Within transition-state theory on HSE06-D3(BJ)//r²SCAN+rVV10, the etch step (*O)2Si(CH3)2 + HF(g) + NH3(g) → (*O)SiF(CH3)2 + *OH + NH3(g) (HF breaking the Si-O back bond, with NH3 as the proton's relay) on a-SiO₂ (4.1 Si-CH₃/nm²) (at the Si that starts bonded to O at 1.64, O at 1.65, C at 1.84 and C at 1.85 Å, whose 1.64 Å bond breaks, 1.45 nm² cell) (remark: r2SCAN+rVV10 missed its lab check on barriers; may include the release of crowding strain; one patch of a glass that a learned potential made; one site of one small amorphous model) is found to have a log10 of the rate constant of crossing the barrier in s⁻¹ (from the adsorbed state, 25 °C) of -7.0, a log10 of the rate constant of crossing the barrier in s⁻¹ (from the adsorbed state, 250 °C) of 0.6 and a log10 of the rate constant of crossing the barrier in s⁻¹ (from the adsorbed state, 600 °C) of 4.6.
Within transition-state theory on rev-vdW-DF2//r²SCAN+rVV10, the reaction N-H* + MnCp2 → N-Mn(C5H5)* + CpH (first ligand exchange) on β-Si3N4(0001) with 6.0 NH2 and 6.0 NH per nm² (1.50 nm² cell) (remark: r2SCAN+rVV10 missed its lab check on barriers) is found to have a log10 of the rate constant of crossing the barrier in s⁻¹ (from the adsorbed state, 100 °C) of -1.5, a log10 of the rate constant of crossing the barrier in s⁻¹ (from the adsorbed state, 200 °C) of 1.5, a log10 of the rate constant of crossing the barrier in s⁻¹ (from the adsorbed state, 300 °C) of 3.5 and a log10 of the rate constant of crossing the barrier in s⁻¹ (from the adsorbed state, 400 °C) of 4.9.